First-principles data

crystal	method	remark	result	observed
Pt3Ta gate on a-Al2O3	r2SCAN with HSE06 band edges	a learned potential made the glass; doubtful	Schottky barrier Φ_p 3.73 eV	-
MoB(001)/BiF3(010)	r2SCAN+rVV10 with HSE06 band edges	this method failed a lab check: a barrier's change between two metals on one substrate	Schottky barrier Φ_p 4.27 eV	-
a-Ba2Ta2O7/4H-SiC insulator-semiconductor interface	r2SCAN with hybrid band edges	a learned potential made the glass	valence band offset (barrier for holes) 2.68 eV	-
Ba gate on a-HfO2	r2SCAN with HSE06 band edges	a learned potential made the glass; doubtful	Schottky barrier Φ_p 4.57 eV	-
RuTa on amorphous HfSiO4	r2SCAN with HSE06 band edges	a learned potential made the glass; doubtful	Schottky barrier Φ_p 4.51 eV	-
CaTa gate on a-Al2O3	r2SCAN with HSE06 band edges	a learned potential made the glass; doubtful	Schottky barrier Φ_p 5.12 eV	-
PtSr gate on a-ZrO2	r2SCAN with HSE06 band edges	a learned potential made the glass; doubtful	Schottky barrier Φ_p 4.33 eV	-
Bi2Se3 monolayer contacted by Ru(11-20)	r2SCAN+rVV10 with HSE06 band edges	the sheet didn't stay whole; this method failed a lab check: a barrier's change between two contacts, against spectra	Schottky barrier Φ_p 1.41 eV	-
Ba3Sb gate on a-SiO2	r2SCAN with HSE06 band edges	a learned potential made the glass; doubtful	Schottky barrier Φ_p 6.55 eV	-
Ta gate on a-HfSiO4	r2SCAN with HSE06 band edges	a learned potential made the glass; doubtful	Schottky barrier Φ_p 4.68 eV	-
a-PTaO5/GaN insulator-semiconductor interface	r2SCAN with hybrid band edges	a learned potential made the glass	valence band offset (barrier for holes) 1.10 eV	-
CdPt gate on a-Al2O3	r2SCAN with HSE06 band edges	a learned potential made the glass; doubtful	Schottky barrier Φ_p 3.94 eV	-
Pt3Pd on amorphous Al2O3	r2SCAN with HSE06 band edges	a learned potential made the glass; doubtful	Schottky barrier Φ_p 3.12 eV	-
a-CaZrO3/4H-SiC insulator-semiconductor interface	r2SCAN with hybrid band edges	a learned potential made the glass	valence band offset (barrier for holes) 2.54 eV	-
Pt3Ir on amorphous ZrO2	r2SCAN with HSE06 band edges	a learned potential made the glass; doubtful	Schottky barrier Φ_p 2.86 eV	-
Y3Be on amorphous HfSiO4	r2SCAN with HSE06 band edges	a learned potential made the glass; doubtful	Schottky barrier Φ_p 5.10 eV	-
WSi on amorphous Al2O3	r2SCAN with HSE06 band edges	a learned potential made the glass; doubtful	Schottky barrier Φ_p 4.20 eV	-
In(101)/orthorhombic CsPbBr3(010)	r2SCAN+rVV10 with HSE06 band edges	this method failed a lab check: a barrier's change between two metals on one substrate	Schottky barrier Φ_p 1.42 eV	-
a-Be2Ta2O7/GaN insulator-semiconductor interface	r2SCAN with hybrid band edges	a learned potential made the glass	valence band offset (barrier for holes) 1.48 eV	-
HfNb gate on a-HfO2	r2SCAN with HSE06 band edges	a learned potential made the glass; doubtful	Schottky barrier Φ_p 4.30 eV	-
Ni on amorphous ZrO2	r2SCAN with HSE06 band edges	a learned potential made the glass; doubtful	Schottky barrier Φ_p 3.61 eV	Ni on ZrO2: Schottky barrier for holes = 3.76 eV (single crystal, (001) face, yttria-stabilised substrate, 0.5 monolayer Al at interface, XPS)
BiOCl monolayer contacted by TiN(100)	r2SCAN+rVV10 with HSE06 band edges	this method failed a lab check: a barrier's change between two contacts, against spectra	Schottky barrier Φ_p 4.12 eV	-
Rh3Hf gate on a-HfO2	r2SCAN with HSE06 band edges	a learned potential made the glass; doubtful	Schottky barrier Φ_p 3.58 eV	-
CaMg gate on a-Al2O3	r2SCAN with HSE06 band edges	a learned potential made the glass; doubtful	Schottky barrier Φ_p 5.06 eV	-
HfRh gate on a-Al2O3	r2SCAN with HSE06 band edges	a learned potential made the glass; doubtful	Schottky barrier Φ_p 4.41 eV	-
a-Si0.7Al0.3O1.13N0.48/4H-SiC insulator-semiconductor interface	r2SCAN with hybrid band edges	a learned potential made the glass	valence band offset (barrier for holes) 1.35 eV	-
a-Sr2Ta2O7/GaN insulator-semiconductor interface	r2SCAN with hybrid band edges	a learned potential made the glass	valence band offset (barrier for holes) 1.30 eV	-
PtY gate on a-ZrO2	r2SCAN with HSE06 band edges	a learned potential made the glass; doubtful	Schottky barrier Φ_p 4.23 eV	-
a-Al0.6La0.4O0.91N0.39/4H-SiC insulator-semiconductor interface	r2SCAN with hybrid band edges	a learned potential made the glass	valence band offset (barrier for holes) 0.716 eV	-
Bi(01-12)/BiF3(010), lattice match 2	r2SCAN+rVV10 with HSE06 band edges	this method failed a lab check: a barrier's change between two metals on one substrate	Schottky barrier Φ_p 4.81 eV	-
a-Si0.7Al0.3O1.85/4H-SiC insulator-semiconductor interface	r2SCAN with hybrid band edges	a learned potential made the glass	valence band offset (barrier for holes) 3.39 eV	-
PbI2 monolayer contacted by VN(100)	r2SCAN+rVV10 with HSE06 band edges	this method failed a lab check: a barrier's change between two contacts, against spectra	Schottky barrier Φ_p 2.90 eV	-